Y4ZnS3 (I4/mmm) was studied in r2SCAN, from the optical spectrum, where its plasma frequency of the conduction electrons equals 2.52 eV. Within r2SCAN, from the optical spectrum, Sc20Zr7N26 (R-3m) is found to have a plasma frequency of the conduction electrons of 3.17 eV. Y5Si2Sb2 (Cmce) was studied in r2SCAN, from the optical spectrum, where its plasma frequency of the conduction electrons equals 1.95 eV. Ba7Bi8O24 (R32) was studied in r2SCAN+rVV10, from the optical spectrum, where its plasma frequency of the conduction electrons equals 3.54 eV. Ca4MgNi (F-43m) was studied in r2SCAN, from the optical spectrum, where its plasma frequency of the conduction electrons equals 2.40 eV. Ba3FeMoTcO9 (P4mm) (wavelength: 555, thickness: 200) was studied in r2SCAN, from the optical spectrum, where its plasma frequency of the conduction electrons equals 1.77 eV. Within r2SCAN, from the optical spectrum, Li3MgHf8Zr4N16 (I4/mmm) is found to have a plasma frequency of the conduction electrons of 5.33 eV. Ti10O13N3 (Cm) was studied in r2SCAN, from the optical spectrum, where its plasma frequency of the conduction electrons equals 2.77 eV.